First-principles data

According to r²SCAN, Mn6Zn2CN (space group P4/mmm) has a magnetic polarization J of 0.54 T and a spin polarisation P(E_F) of 15 %.